{"formula": "a-InGaZnO4 (cooling rate 3 K/ps)", "case": "Zn atom (with a share of the trapped electrons; neighbours O at 1.96, 2.21 and 2.31 Å; nearest metal Zn at 2.53 Å; 1.57 Å from the defect) at an O vacancy holding one H (charge -1; as H on metal; the missing O was bonded to 2 Ga and 2 Zn; nearest metals Zn at 1.3 Å, Zn at 1.6 Å, Ga at 2.3 Å, In at 2.8 Å and Ga at 3.2 Å)", "xc": "LAK ΔSCF on r²SCAN geometries", "remark": "not checked against measurements; a learned potential made the glass; it may ionize in a larger cell; metals trap two of the electrons, and in HSE06 such forms are almost never as stable as charge +1; without the cell's charged background, about 0.2 eV higher per unit of positive charge", "core-level Zn 2p binding-energy shift (relative to its element's mean in the defect-free film) [eV]": -0.23}